r²SCAN gives orthorhombic lanthanum zirconium nitride (LaZr₃N₅) [Pnma] a net magnetic moment of 0.00 μB per atom.
r²SCAN predicts that tetragonal intermetallic SrYPd₂Bi₃ [P4̄m2] has a net magnetic moment of 0.00 μB per atom.
r²SCAN predicts that Ni2NbSi [Pmn21] has a formation energy of -0.55 eV per atom.
r²SCAN gives monoclinic indium aluminum oxide (InAlO) [Pm] a volume of 16.4 Å³ per atom.
r²SCAN+rVV10 predicts that ScSn2Bi3 [Cm] has a calculated band gap of 0.00 eV.
r²SCAN gives L21 Co₂MnAl a density of 7.31 g/cm³, a cohesive energy of 4.42 eV/atom and a states at Fermi level of 0.41 per eV per atom.
r²SCAN predicts that hexagonal nickel tantalum oxide (Ni₃Ta₇O₁₉) [P6₃/m] (remark: the magnetic order is undecided) has a largest atomic moment of 0.91 μB, a magnetisation of 0.10 T and a lead of parallel spins over the best other order of 0.0 meV per magnetic atom.
r²SCAN predicts that orthorhombic calcium selenate [Imma] has a formation energy of -1.78 eV per atom. In the lab, CaSeO4 (phase not stated) shows a formation enthalpy of -265.25 kcal/mol (298 K).
r²SCAN predicts that triclinic Ba1 Bi2 Si1 [P1̄] has a formation energy of -0.52 eV per atom.
r²SCAN predicts that hexagonal As1 C4 Ta2 Ti1 V2 [P6₃/mmc] has a density of 9.39 g/cm³, an energy above competing phases of 5 meV/atom, a cohesive energy of 7.08 eV/atom and a states at Fermi level of 0.26 per eV per atom.
r²SCAN+rVV10 predicts that trigonal gallium tin tantalum sulfide (GaSnTaS₅) [P3̄] has a density of 5.10 g/cm³, an energy above competing phases of 66 meV/atom, a cohesive energy of 4.59 eV/atom and a states at Fermi level of 0.25 per eV per atom.
r²SCAN predicts that orthorhombic tungsten iron boride (WFeB) [Pnma] has a density of 13.28 g/cm³, an energy above competing phases of 11 meV/atom, a cohesive energy of 6.58 eV/atom and a states at Fermi level of 0.57 per eV per atom.
r²SCAN+rVV10 predicts that the (111) surface of Na2HgGe [Cmcm] (remark: perhaps lowered by a distortion) has a surface energy of 0.52 J/m².
r²SCAN+U gives monoclinic nickel manganite [P2/m] a shear modulus of 73 GPa and a Young's modulus of 187 GPa.
r²SCAN predicts that rhombohedral lead indium oxide (Pb₃In₄O₁₂) [R3] has a volume of 13.0 Å³ per atom.
r²SCAN predicts that the (110) surface of tetragonal nickel thorium nitride (NiTh₄N₄) [P4/nmm] (ISPIN = 1) has a work function of 2.43 eV.
r²SCAN gives orthorhombic Ge3 In1 N5 [P2₁2₁2₁] a net magnetic moment of 0.00 μB per atom.
r²SCAN+rVV10 gives MgMn2Rh2P4 [Cmcm] (remark: the magnetic order is undecided) a largest atomic moment of 3.94 μB, a magnetisation of 0.37 T, a size of the spin polarisation at Fermi level of 52 % and a lead of parallel spins over the best other order of -6 meV per magnetic atom.
r²SCAN gives CuZn [P213] a net magnetic moment of 0.00 μB per atom.
r²SCAN gives orthorhombic lanthanum nickel boride (LaNiB) [Pnma] a density of 6.74 g/cm³, an energy above competing phases of 77 meV/atom, a cohesive energy of 5.28 eV/atom and a states at Fermi level of 0.49 per eV per atom.
r²SCAN+rVV10 predicts that monoclinic O1 S3 V2 [C2/m] has a volume of 16.8 Å³ per atom.
r²SCAN predicts that trigonal tantalum zinc nitride (Ta₂Zn₄N) [P3] has a formation energy of -0.37 eV per atom.
HSE06+D3 gives triclinic BaFe₂O₃(OH)₂·9H₂O [P1̄] a calculated band gap of 4.60 eV.
r²SCAN predicts that tetragonal K8 Nb4 O24 Os3 Ta1 [P4/mmm] has a calculated band gap of 0.29 eV.